We ran ωB97M-V//r2SCAN+rVV10 on the reaction [C5H9O2]* + Ru(EtCp)2 → EtCp* + [C5H9O2]Ru(EtCp) (Ru(EtCp)2 = bis(ethylcyclopentadienyl)ruthenium) at a full inhibitor layer of pivalic acid (bound by tBuCOOH + OH* → C5H9O2* + H2O; 0.7 per nm²) on methyl-functionalized amorphous SiO₂ (model of SiOCH) with 2.8 Si-CH₃/nm² and 1.4 OH/nm² (1.45 nm² cell) (remark: not checked against measurements; a higher saddle may lie on the way; from a constrained structure, not a true saddle; one patch of a glass that a learned potential made; the slab may have a lower form) and found that its transition-state energy relative to the separated reactants is 3.58 eV and its barrier height measured from the adsorbed state is 4.43 eV.
We ran r2SCAN+rVV10 on EtSH adsorbed on Si(111), with one H on each top Si atom (coverage 0.87 per nm², intact) and found that its adsorbate charge state from Bader charge analysis (net charge, electron gain negative) is 0.00 e and its ΔE_vac on adsorption is 0.09 eV.
We ran r²SCAN on an O atom (bonded to 1 In, 1 Ga and 2 Zn; 3.32 Å from the defect) at an O vacancy holding one H (charge -1; as H on metal; the missing O was bonded to 3 In and 1 Zn; nearest metals Zn at 1.6 Å, In at 1.9 Å, In at 2.4 Å, In at 2.4 Å and Ga at 3.5 Å) in am-InGaZnO₄ (remark: not checked against measurements; a learned potential made the glass; metals trap two of the electrons, and in HSE06 such forms are almost never as stable as charge +1; without the cell's charged background, about 0.2 eV higher per unit of positive charge; with the core hole its sign may differ) and found that its initial-state O 1s core-level shift (CLS) from the mean O binding energy in the defect-free film is 0.79 eV and its initial-state contribution to the O 1s binding energy shift, referenced to the same atom with no defect present is 0.12 eV.
When the Σ25 (534)[11-2] symmetric tilt grain boundary in bcc Mo is calculated with RPBE (remark: not checked against measurements), the separation energy is 3.96 J m⁻².
We ran PBE0-D3(BJ) on gaseous MnCp(CO)2(NMe3) and found that its r_min(Mn–C), centre to ligand is 1.758 angstrom, its longest center-to-ligand Mn-C distance is 2.170 angstrom, its r(Mn-N) between the central atom and the ligand is 2.137 angstrom, its intrinsic atomic orbital (IAO) charge of the central Mn atom is 0.61 e and its net Bader charge on the Mn center is 0.97 e.
When an unsupported 16-cation-layer (011) slab cleaved from ferroelectric o-ZrO₂ (Pca21) (polar axis c, bare, faces named by its polarization as cut) is calculated with r2SCAN+rVV10 (remark: not checked against measurements; the film left that phase as it relaxed, and what it became depends on the search), the ⟨q_Bader⟩ of cations in cation layer 1 (numbered from the surface that P points to) is 2.62 e, the ⟨q_Bader⟩ of cations in cation layer 2 (numbered from the surface that P points to) is 2.64 e, the ⟨q_Bader⟩ of cations in cation layer 3 (numbered from the surface that P points to) is 2.66 e, the ⟨q_Bader⟩ of cations in cation layer 4 (numbered from the surface that P points to) is 2.67 e, the ⟨q_Bader⟩ of cations in cation layer 5 (numbered from the surface that P points to) is 2.67 e and the ⟨q_Bader⟩ of cations in cation layer 6 (numbered from the surface that P points to) is 2.67 e.
When the reaction O-H* + HfI4 → O-HfI3* + HI at a full inhibitor layer of bis(dimethylamino)dimethylsilane (bound by SiMe2(NMe2)2 + H* → SiC4H12N* + C2H7N; 1.7 per nm²), less one molecule per cell, on a-HfO₂ with a surface OH coverage of 6.7 per nm² (1.19 nm² cell) is calculated with optB88-vdW//r2SCAN+rVV10 (remark: not checked against measurements; from a constrained structure, not a true saddle; one patch of a glass that a learned potential made; the top may be a constrained point on the way into the layer), the transition-state energy relative to the separated reactants is -1.08 eV and the ΔETS, inhibited minus uninhibited surface, each at its best site is 0.89 eV.
We ran rev-vdW-DF2 on a 2-atom Rh cluster on the β-Si₃N₄(10-10) surface with NH₂ and NH groups at 4.5 and 4.5 per nm², respectively (lowest form found, unreacted with the surface) (remark: the same calculation in r2SCAN+rVV10 missed its lab check; may include a change of the surface itself; an atom lies within the surface) and found that its energy per atom relative to the bulk metal is 3.21 eV and its E_bind per atom, free-atom reference (positive = stable) is 2.90 eV.
When a single gas-phase pair of neutral O and Rb atoms (lowest electronic state found, classical scattering by the repulsive part of the potential, by centre-of-mass energy) is calculated with scalar-relativistic ωB97M-V (remark: not checked against measurements), the momentum-transfer cross section at 100 eV is 2.63 Å², the momentum-transfer cross section at 300 eV is 1.59 Å², the momentum-transfer cross section at 1000 eV is 0.757 Å² and the momentum-transfer cross section at 3000 eV is 0.335 Å².
We ran a collision-limit estimate on r2SCAN-D4//PBE0-D3(BJ) on the gas-phase reaction Si(vinyl)(NMe2)3 → Si(NMe2)3 + vinyl (remark: not checked against measurements) and found that its log10 of the upper limit to the high-pressure-limit rate constant (s⁻¹) at 200 °C is -22.4, its log10 of the upper limit to the high-pressure-limit rate constant (s⁻¹) at 300 °C is -15.0 and its log10 of the upper limit to the high-pressure-limit rate constant (s⁻¹) at 400 °C is -9.9.
We ran ωB97M-V//PBE0-D3(BJ) on the gas-phase reaction InMe2(NMe2) → InMe(NMe2) + Me (remark: not checked against measurements) and found that its DH_298 (bond dissociation enthalpy) is 273.9 kJ/mol, its reaction Gibbs energy, ΔrG, at T = 298 K and p = 1 bar is 227 kJ/mol, its reaction Gibbs energy, ΔrG, at T = 500 K and p = 1 bar is 193 kJ/mol and its reaction Gibbs energy, ΔrG, at T = 700 K and p = 1 bar is 160 kJ/mol.
When the elementary step BHF₂* + * → BF₂* + H* on Ru(0001) is calculated with harmonic transition-state theory on RPBE//rev-vdW-DF2, the common logarithm of the rate constant of the back reaction in s⁻¹ per site, at 300 °C and unit coverages is 11.9 and the log10 of the reactive sticking coefficient at 300 °C is -0.1.
We ran r²SCAN on the fcc Ir(111) / melt-quenched Ti₂ON (≈ 10 Å) / fcc Ir(111) trilayer (the lowest in energy of 3 small samples, listed from the bottom up, close-packed rows parallel, the two leads aligned) (remark: this method missed its lab check; a learned potential made the glass) and found that its W_sep,rigid at the weakest cut is 3.79 J m⁻², its relaxed work of separation at the weakest unrelaxed cut is 1.99 J m⁻², its unrelaxed work of separation of the lower Ir/Ti₂ON interface is 5.42 J m⁻² and its unrelaxed work of separation of the Ti₂ON/upper Ir interface is 5.41 J m⁻².
We ran RPBE//rev-vdW-DF2 on CH₂CN(ads) → CHCN(ads) + H(ads) on Si-terminated NiSi₂(111) and found that its transition-state energy relative to the adsorbed reactant is 1.35 eV.